DFT results

[r²SCAN] Cu2I4BrCl (space group Pm): transverse acoustic velocity v_T in polycrystalline form = 1.381 km s⁻¹, Debye temperature from elastic constants = 144.7 K
[PET-OMat-S (machine-learned potential)] ZnTe (space group F-43m), Be substituting for Zn, 1 in 16: substitution energy E_sub = 0.29 eV
[PBEsol] full-Heusler MnFe2Si, In_Mn, site fraction 1/8: lattice constant a = 5.560 Å, average distance from the dopant site to its 8 nearest neighbors = 2.496 Å, relative change in volume per atom = 2.181 %
[BEEF-vdW] CaZnPtGe2 (space group I-4m2, No. 119) (remark: doubtful: it includes the strain energy of another functional's geometry): E_f = -0.50 eV per atom
[PBEsol] Y21Se12Cl2 (space group P1), close pair: density of states N(E) averaged over approximately E_F ± 0.4 eV = 0.721 states/eV per atom, defect pairing energy (negative when pairing is favourable) = 0.051 eV
[HSE06] Ta6Cr5Mn (space group Immm, No. 71), (001) surface, 13.0 Å thick film: density of states N(E) averaged over approximately E_F ± 0.2 eV = 0.831 states/eV per atom
[r²SCAN] Ta3In (space group P4/mmm, No. 123), (110) surface, 4.8 Å thick film (remark: doubtful): density of states N(E) averaged over approximately E_F ± 0.2 eV = 1.054 states/eV per atom
[r2SCAN+SOC] Sc3Ru2PdIn3 (space group P-62m, No. 189) (remark: doubtful: it includes the strain energy of another functional's geometry): E_f = -0.55 eV per atom
[PBEsol] LaRhC2 (space group P41, No. 76), neutral V_Rh, 32 atoms per supercell: calculated ε(lowest unoccupied) − ε(highest occupied) = 0.000 eV
[r2SCAN+rVV10] HfNiSi2 (space group P4/nmm, No. 129), Fe_Ni, site fraction 1/8: substitution energy E_sub = 0.64 eV
[PBEsol] ZrCd (space group P4/nmm): density of states N(E) averaged over approximately E_F ± 0.4 eV = 0.705 states/eV per atom
[r²SCAN] Y2NiAl8 (space group P4/mmm, No. 123), neutral Al_i, 33-atom supercell, referenced to the pure elements: defect formation enthalpy ΔH_f = 1.45 eV
[HSE03] Ag2CuIn4 (space group C2/m, No. 12), (100) surface, 11.9 Å thick film: calculated band gap = 0.00 eV
[r²SCAN] Y8FeGa2 (space group C2/m, No. 12), (100) surface, 8.5 Å thick film: nearest-neighbor distance averaged over all atoms = 2.835 Å, film thickness measured between the outermost atomic centers = 6.887 Å, minimum distance between any two atoms = 2.754 Å
[HSE06] Ta4GaB (space group P4/mcc, No. 124), (101) surface, 9.6 Å thick film: work function φ = 3.79 eV
[LDA] Fe2PtB2 (space group P4/mbm, No. 127): density of states N(E) averaged over approximately E_F ± 0.4 eV = 0.846 states/eV per atom, DOS spin polarization near E_F = -29.27 %, largest local magnetic moment (spin contribution) = 1.871 μ_B